DFT results

With PET-OMat-S (machine-learned potential), we obtain for Cu2InAlSe4 (I-42m) a C44 of 32.76 GPa, a Poisson's ratio (Voigt–Reuss–Hill average) of 0.322, a longitudinal sound velocity vl (polycrystalline) of 4.197 km/s, a polycrystalline transverse sound velocity of 2.152 km/s and a Debye temperature (elastic) of 249.9 K.
Calculations on YScAlN3 (Cm) with r²SCAN+D3(BJ) (remark: doubtful: it includes the strain energy of another functional's geometry) yield a ΔEf of -1.72 eV per atom.
Calculations on Gd_{Ba} in scheelite-type barium tungstate (I41/a) (sublattice concentration 1/4) with TASK yield a theoretical largest Eg near the Fermi energy of 4.329 eV and a theoretical highest occupied to lowest unoccupied eigenvalue gap of 0.000 eV.
Calculations on Bi_{In} (4-fold site) in cubic In7Pt3 (Im-3m) (sublattice concentration 1/28) with MS-PBEl (remark: doubtful: it includes the strain energy of another functional's geometry) yield an energy of substitution of 0.80 eV.
With MS-B86bl, we obtain for HfZrSeSTe2 (C2/m) a DOS within ~0.4 eV of EF of 0.270 states/eV per atom.
Calculations on a sheet of WSeTe (Pmmn) (1 layer) with r2SCAN meta-GGA (remark: doubtful: it includes the strain energy of another functional's geometry) yield a ΔEf of -0.32 eV per atom.
Calculations on Ir_{Zn} in hexagonal zinc sulfide (sublattice concentration 1/18) with HSE06 hybrid DFT yield a theoretical largest Eg near the Fermi energy of 1.941 eV, a theoretical highest occupied to lowest unoccupied eigenvalue gap of 1.941 eV, a total spin moment per cell of 3 μ_B and a maximum spin magnetic moment on a single atom of 1.664 μ_B. In the lab, undoped ZnS (2H, P63mc) shows a band gap of 3.91 eV (2 K, gap at Gamma).
With MS-PBEl, we obtain for Hg_{In} in indium antimonide (sublattice concentration 1/16) an energy of substitution of 0.42 eV.